compound; symmetry; system; functional; HSE06 adsorption energy of CO [eV]
zinc molybdenum oxide Zn3Mo2O9; P21/m, no. 11; (0 0 1) face; the study of adsorption in HSE06 (starting from r²SCAN's structures); -0.36